Simulation summary

r2SCAN+rVV10 gives the reaction O-BCl2* + H2O → O-BCl(OH)* + HCl (co-reactant's ligand exchange; following O-H* + BCl3 → O-BCl2* + HCl; the grafted B is bonded to one O of the surface) on OH-terminated α-cristobalite SiO2(101), 4.9 single SiOH/nm² (1.63 nm² cell) a formed B-O bond length in the final state (FS) of 1.35 Å and a formed H-O bond length in the final state (FS) of 0.96 Å.